Calculated properties

Formula, Symmetry, Case, Method, Remark, Result
cobalt disilicide, "Fm-3m, No. 225", "V_Si–F complex, F coordinated by 1 Si and 2 Co", r²SCAN, "rough, from a coarse k-mesh", relaxation volume 3.4 Å³
"AbC BcA-stacked ZrSSe/SnS2 heterobilayer with ZrSSe on top, ordered S-Zr-Se from the bottom", -, "stacking written from the bottom layer up, anion sites capitalized, lattice mismatch fully accommodated by strain", optB86b-vdW, not checked against measurements, electrostatic potential step (vacuum above minus below) 59.4 mV; interlayer shear mode of rigid layers 13.7 cm-1; interlayer breathing mode of rigid layers 33.4 cm-1
non-crystalline Ga2O3, -, "Ga atom (with a share of the trapped electrons; neighbours O at 1.80, 1.83, 1.85 and 1.88 Å; nearest metal Ga at 2.90 Å; 2.29 Å from the defect) at an O vacancy (charge 0; the missing O was bonded to 4 Ga; nearest metals Ga at 2.0 Å, Ga at 2.1 Å, Ga at 2.3 Å, Ga at 2.3 Å and Ga at 3.1 Å)", r²SCAN, not checked against measurements; a learned potential made the glass; with the core hole its sign may differ, initial-state Ga 1s binding-energy shift (relative to its element's mean in the defect-free film) 0.21 eV; initial-state Ga 1s binding-energy shift (relative to the same atom without the defect) 0.34 eV
product complex (PC) for the ligand exchange WH(O)F3(g) + SiH4(g) → WH2(O)F2(g) + SiH3F(g), -, S = 0, r2SCAN-D4//ωB97X-D3(BJ), not checked against measurements, enthalpy at 298 K relative to the separated reactants -18.4 kJ/mol
gas-phase dissociation W(NtBu)2(NMe2)2⁺ → W(NtBu)2(NMe2) + NMe2⁺ (rearranged), -, -, ωB97M-V//ωB97X-D3(BJ), not checked against measurements, dissociation energy at 0 K 2.24 eV
"aminated monoclinic HfO2(001), with 3.8 bridging NH2 and 3.8 bridging OH per nm²", -, "intact adsorbed SiF4, coverage 0.95 per nm²", r2SCAN on r2SCAN+rVV10 geometries, "the surface is metastable, as it has a lower form", shift of the vacuum level by the adsorbate (relative to the adsorbate-free surface) 1.28 eV
α-cristobalite SiO2(101) with 4.9 single silanols per nm², -, "band of the skeletal bend at C bonded to Mo and O (mixed with the skeletal bend at Mo bonded to five C and O; torsion of OH bonded to Si; the 4th highest in wavenumber of 4 such; one mode per cell) at the reacting site after the step Mo(CO)6 → Mo(CO)5* + CO, 1.6 nm² cell", PBEsol, "not checked against measurements; the product may have lower forms; less sure, as it couples to atoms that were held", "infrared intensity (per cell, field normal to the surface) 0.3 km/mol"
zirconium(III) nitride, "Fm-3m, No. 225", "uniaxial strain εzz, z ⊥ (110), εxx = εyy = εxy = 0", r²SCAN, -, stiffness of the softest long-wavelength acoustic wave (at 12% tensile strain) 62.6 GPa; stiffness of the softest long-wavelength acoustic wave (at 15% tensile strain) 34.3 GPa
cluster of 2 Sb atoms on Al(111), -, energetically preferred flat adsorption geometry, r2SCAN+rVV10, -, shortest Sb-Sb distance within the cluster 2.99 Å; shortest distance to a surface Al atom 2.70 Å; net Hirshfeld spin moment on the cluster 0.0 μB; adhesion energy against the free cluster frozen in this shape (positive if bound) 4.27 eV
bare (0001) surface of hexagonal La2O3, -, "reaction La(CH3COO)2* + CH3COOH(g) → La(CH3COO)3* + H* (on O) at a top La atom (originally bonded to 6 O), in-plane supercell area: 1.20 nm2", RPBE//r2SCAN+rVV10, not checked against measurements; a state may be metastable, reaction energy of the ligand's uptake -1.20 eV
cubic boron monoarsenide, "F-43m, No. 216", "interstitial Pt diffusion, path: the lowest for long-range travel, charge 0", HSE06, not checked against measurements, lowest principal value of the saddle's elastic dipole less the ground state's orientation average (positive if it expands the crystal) -7.7 eV; middle principal value of the saddle's elastic dipole less the ground state's orientation average (positive if it expands the crystal) 9.7 eV; highest principal value of the saddle's elastic dipole less the ground state's orientation average (positive if it expands the crystal) 13.3 eV
NH2 adsorbed on the Mo(321) surface precovered with 10.8 × 10^14 F atoms/cm², -, periodic surface cell of 1.11 square nanometres, RPBE//rev-vdW-DF2, the same calculation in rev-vdW-DF2 missed its lab check on clean surfaces, formation energy (against NH3(g) and H2(g)) -0.06 eV; change in adsorption energy from the clean surface (positive if weaker) 1.26 eV
reaction Ru(CH2CHCHCH2)(PhEt)* → Ru(CH2CHCCH2)(PhEt)* + H* on Ru(10-15) precovered with 5.9 NH per nm², -, "1.69 nm² cell, PhEt: ethylbenzene", RPBE//rev-vdW-DF2, "the layer rearranges into a higher form than its reference, and a lower one may exist; the search may have missed a lower arrangement of the layer; it binds differently on the clean surface", "energy of the transition state less that on the clean surface, both relative to the gas 2.96 eV"
"(2×1)-reconstructed Si(100) surface with one H per dimer atom, to which 5.1 HCl per nm² are then added", -, "recoil ejection of SiH3 from the surface, recoil group: whole SiH3, direction: outward normal, surface attachment: 1 Si-Si bond, depth of group's Si below highest atom: 2.39 Å, cell: 1.18 nm², temperature: 0 K", r2SCAN+rVV10 on r2SCAN geometries, the same calculation in r2SCAN missed its lab check on differences between elements' cohesive energies, frozen-atom removal energy (to take neutral SiH3 far away with every atom frozen) 3.08 eV
Pd monomer on Cu(110), -, -, transition-state theory on r2SCAN+rVV10, this method missed its lab check on barriers, rate per path of hopping in the easiest direction (25 °C) 800000 s⁻¹; rate per path of hopping in the easiest direction (100 °C) 1.6e+07 s⁻¹; rate per path of hopping in the easiest direction (250 °C) 4.6e+08 s⁻¹; rate per path of hopping in the easiest direction (400 °C) 3e+09 s⁻¹
zirconium disilicide, "Cmcm, No. 63", "V_Si–Ar complex, energetically preferred site on the Si sublattice", r2SCAN+rVV10 on rescaled r2SCAN geometries, not checked against measurements; includes the vacancy's move to another kind of site, log10 of the vacancies per host atom needed to trap half of the Ar (100 °C) -50.5; log10 of the vacancies per host atom needed to trap half of the Ar (400 °C) -28.2; log10 of the vacancies per host atom needed to trap half of the Ar (800 °C) -17.8